{"compound": "low-density a-InGaZnO₄ model with ρ = 4.75 g·cm⁻³", "system": "hydroxyl's O at interstitial H (charge -1; with two electrons trapped on metals)", "method": "LAK on r2SCAN geometries", "remark": "such values missed their lab check; a learned potential made the glass; some sites may ionize in a larger cell; some sites include a lasting rearrangement of the glass; most sites are probably less stable than at charge +1", "size of the quadrupole coupling C_Q of ¹⁷O (mean over the 5 sites where it's bonded to 1 In, 1 Ga and 1 Zn) [MHz]": 6.75, "average magnitude of C_Q = e²qQ/h for ¹⁷O over the 6 sites with a bonding environment of 1 In and 1 Zn [MHz]": 6.22, "average magnitude of C_Q = e²qQ/h for ¹⁷O over the 3 sites with a bonding environment of 1 In and 2 Zn [MHz]": 6.65}
{"compound": "amorphous In-Ga-Zn oxide (In:Ga:Zn = 4:1:1)", "system": "hydroxyl's O at interstitial H (charge +1)", "method": "HSE06 on r2SCAN geometries", "remark": "such values missed their lab check; a learned potential made the glass; some sites aren't minima in HSE06; some sites include a lasting rearrangement of the glass", "average absolute ¹⁷O quadrupole coupling constant C_Q for 16 sites [MHz]": 4.76, "smallest absolute ¹⁷O quadrupole coupling constant C_Q among 16 sites [MHz]": 2.89, "greatest magnitude of C_Q = e²qQ/h for ¹⁷O among 16 sites [MHz]": 6.11, "¹⁷O NQCC (C_Q) magnitude scatter (1σ, N = 16 sites) [MHz]": 0.90, "size of the quadrupole coupling C_Q of ¹⁷O (mean over the 3 sites where it's bonded to 2 In) [MHz]": 4.98, "average magnitude of C_Q = e²qQ/h for ¹⁷O over the 5 sites with a bonding environment of 2 In and 1 Zn [MHz]": 4.43}